DFT (LDA) predicts that a (0001)-oriented surface of hexagonal NbSi₂ (8.8-Å-thick slab) has an electronic DOS in a window of about ±0.2 eV centered on the Fermi energy of 0.784 states/eV per atom.

DFT-PBEsol predicts that MgPt2Ga (space group P63/mmc) has an electronic DOS in a window of about ±0.2 eV centered on the Fermi energy of 0.346 states/eV per atom, a Voigt–Reuss–Hill shear modulus of 46.57 GPa, an isotropic Young's modulus in the Voigt–Reuss–Hill (VRH) scheme of 126.4 GPa, a stiffness matrix element C11 of 220.5 GPa, a stiffness matrix element C12 of 115.8 GPa and a stiffness matrix element C13 of 114.8 GPa.

DFT-PBEsol gives SrPuO4 (space group R-3m) (remark: doubtful) an electronic DOS in a window of about ±0.2 eV centered on the Fermi energy of 0.965 states/eV per atom and a spin polarization around the Fermi energy of 100 %.

HSE12 predicts that a (1 0 0)-oriented surface of CuGaIrZn (space group I4̄m2, no. 119) (7.6-Å-thick slab) has an electronic DOS in a window of about ±0.2 eV centered on the Fermi energy of 0.263 states/eV per atom.

DFT (r2SCAN) predicts that a (1 1 0)-oriented surface of Au₄HfSc (space group P4/mmm, no. 123) (5.0-Å-thick slab) has an electronic DOS in a window of about ±0.2 eV centered on the Fermi energy of 0.643 states/eV per atom.

DFT (r2SCAN) predicts that a (1 1 0)-oriented surface of C₂WY (space group Pnma, no. 62) (4.3-Å-thick slab) has an electronic DOS in a window of about ±0.2 eV centered on the Fermi energy of 0.281 states/eV per atom.

r²SCAN+SOC gives TiZn₃Zr₂ (space group P4/mmm, no. 123) an electronic DOS in a window of about ±0.2 eV centered on the Fermi energy of 0.303 states/eV per atom.

optB88-vdW gives the (010) surface of Ca3Ir2Ge4 (space group C2/m) (4.3 Å film) (remark: doubtful) an electronic DOS in a window of about ±0.2 eV centered on the Fermi energy of 0.513 states/eV per atom.

optPBE-vdW predicts that a slab cut parallel to the (100) plane of AlCaCu (thickness: approx. 14 Å, indexing: ordered cell) has an electronic DOS in a window of about ±0.2 eV centered on the Fermi energy of 0.473 states/eV per atom.

r²SCAN+SOC predicts that a (0 0 1)-oriented surface of A15 Mo (10.6-Å-thick slab) has an electronic DOS in a window of about ±0.2 eV centered on the Fermi energy of 0.813 states/eV per atom.

TM predicts that a (1 1 0)-oriented surface of Hf₃Sb (space group I4̄, no. 82) (15.7-Å-thick slab) has an electronic DOS in a window of about ±0.2 eV centered on the Fermi energy of 0.866 states/eV per atom.

DFT (r2SCAN) predicts that a (1 0 0)-oriented surface of Mo₅Ta₃ (space group I4/mmm, no. 139) (4.5-Å-thick slab) (remark: doubtful) has an electronic DOS in a window of about ±0.2 eV centered on the Fermi energy of 1.212 states/eV per atom.

DFT-PBEsol gives a slab cut parallel to the (101) plane of Si₂Ti₂W (thickness: approx. 11 Å, indexing: ordered cell) an electronic DOS in a window of about ±0.2 eV centered on the Fermi energy of 0.563 states/eV per atom.

DFT (r2SCAN) gives a (1 0 0)-oriented surface of AlMn₂Si (space group I4/mmm, no. 139) (5.6-Å-thick slab) an electronic DOS in a window of about ±0.2 eV centered on the Fermi energy of 0.403 states/eV per atom, a spin polarization around the Fermi energy of -28.07 % and a largest on-site spin moment of 3.634 μ_B.

DFT (r2SCAN) predicts that As₂Cu₂Y (space group P3̄m1, no. 164) has an electronic DOS in a window of about ±0.2 eV centered on the Fermi energy of 0.453 states/eV per atom.

hybrid DFT (HSE06) gives CsF₆Pt (space group R3̄m, no. 166) (remark: doubtful: the cells may be in different spin or electronic states, so their differences needn't come from the stated change) an electronic DOS in a window of about ±0.2 eV centered on the Fermi energy of 0.998 states/eV per atom.

DFT (r2SCAN) predicts that the (100) surface of WRh3 (space group Pmmn) (6.5 Å film) has an electronic DOS in a window of about ±0.2 eV centered on the Fermi energy of 1.206 states/eV per atom.

DFT (r2SCAN) predicts that a (1 1 0)-oriented surface of MnN₂Ni (space group I4̄2d, no. 122) (6.0-Å-thick slab) has an electronic DOS in a window of about ±0.2 eV centered on the Fermi energy of 0.542 states/eV per atom.

DFT (LDA) predicts that the (110) surface of Ir2ZnAl (space group Fm-3m) (8.5 Å film) has an electronic DOS in a window of about ±0.2 eV centered on the Fermi energy of 0.577 states/eV per atom.

DFT-PBEsol gives a (1 0 0)-oriented surface of K2NiF4-type O₄Sr₂V (5.7-Å-thick slab) an electronic DOS in a window of about ±0.2 eV centered on the Fermi energy of 0.382 states/eV per atom, a spin polarization around the Fermi energy of 67.52 % and a largest on-site spin moment of 1.184 μ_B.

hybrid DFT (HSE06) predicts that a (1 0 1)-oriented surface of Hf₃Si₂ (space group P4/mbm, no. 127) (6.4-Å-thick slab) has an electronic DOS in a window of about ±0.2 eV centered on the Fermi energy of 0.639 states/eV per atom.

r²SCAN+SOC gives the (010) surface of In5P2Sb3 (space group Immm) (8.7 Å film) an electronic DOS in a window of about ±0.2 eV centered on the Fermi energy of 0.558 states/eV per atom.

DFT (r2SCAN) predicts that GePt₂Y (space group P6₃/mmc, no. 194) has an electronic DOS in a window of about ±0.2 eV centered on the Fermi energy of 0.402 states/eV per atom.

DFT-PBEsol predicts that a (0 1 0)-oriented surface of NpPt (space group Cmcm, no. 63) (5.1-Å-thick slab) has an electronic DOS in a window of about ±0.2 eV centered on the Fermi energy of 4.141 states/eV per atom, a spin polarization around the Fermi energy of 85.17 % and a largest on-site spin moment of 3.641 μ_B.

DFT (LDA) predicts that a slab cut parallel to the (010) plane of MoNiRu (≈8-Å-thick layer with the outermost Ni substituted by Cu, indices in the ordered crystal's lattice basis) has an electronic DOS in a window of about ±0.2 eV centered on the Fermi energy of 0.781 states/eV per atom.

DFT (LDA) gives CrP₄ (space group C2/c, no. 15) an electronic DOS in a window of about ±0.2 eV centered on the Fermi energy of 0.195 states/eV per atom.

DFT-PBEsol predicts that a (1 1 0)-oriented surface of AlMgNi₂ (space group P4/mmm, no. 123) (4.1-Å-thick slab) has an electronic DOS in a window of about ±0.2 eV centered on the Fermi energy of 0.768 states/eV per atom.

DFT (r2SCAN) predicts that a (101̄0)-oriented surface of AlBaCu₂ (space group R3̄m, no. 166) (12.3-Å-thick slab) (remark: doubtful) has an electronic DOS in a window of about ±0.2 eV centered on the Fermi energy of 0.494 states/eV per atom.

DFT (r2SCAN) predicts that BaMg2Ga6 (space group Immm) has an electronic DOS in a window of about ±0.2 eV centered on the Fermi energy of 0.290 states/eV per atom.

WC predicts that a (0 0 1)-oriented surface of AgHfSc (space group Pnma, no. 62) (6.0-Å-thick slab) has an electronic DOS in a window of about ±0.2 eV centered on the Fermi energy of 2.139 states/eV per atom.

hybrid DFT (HSE06) gives ordered Hf₀.₇₅Zr₀.₂₅Fe (space group P4/mmm, no. 123) (remark: doubtful) an electronic DOS in a window of about ±0.2 eV centered on the Fermi energy of 0.129 states/eV per atom.

SOGGA predicts that a (1 0 1)-oriented surface of BiF₂Sr₂ (space group I4/mmm, no. 139) (7.8-Å-thick slab) has an electronic DOS in a window of about ±0.2 eV centered on the Fermi energy of 0.264 states/eV per atom.